Calculated properties

compound & space group & system & method & remark & relative energy E$_{rel}$ (reference: Pmn21 ordering) [meV/atom] \\
\hline
Cu$_{2}$ZnSnS$_{4}$ & Pm, no. 6 & - & HSE12s & doubtful: it includes the strain energy of another functional's geometry & 57.37 \\
RuPN & Pmn2$_{1}$, no. 31 & Pm order & RPA@r2SCAN & - & 13.15 \\
Li$_{2}$SOH$_{2}$ & Pm, no. 6 & - & HSE06 & - & 24.21 \\
Li$_{3}$TaO$_{4}$ & P-42$_{1}$m, no. 113 & - & PET-OMat-S (machine-learned potential) & - & 70.37 \\
PdPtB & Fdd2, no. 43 & - & r2SCAN+rVV10 & doubtful: it includes the strain energy of another functional's geometry & -8.551 \\
SnSSe & Pmc2$_{1}$, no. 26 & - & r2SCAN+D3(BJ) & - & 2.148 \\
Mg$_{2}$GaSbN$_{4}$ & Pmc2$_{1}$, no. 26 & - & vdW-DF2 & doubtful: it includes the strain energy of another functional's geometry & 48.15 \\
MgHF & Ima2 & - & HSE06 & - & 1.133 \\
Cd4S3Se & Pc & - & MS1 & doubtful: it includes the strain energy of another functional's geometry & 1.015 \\
Pb$_{3}$SnS$_{4}$ & P4/mmm, no. 123 & P4/mmm order & HSE06 & doubtful: it includes the strain energy of another functional's geometry & 13.94 \\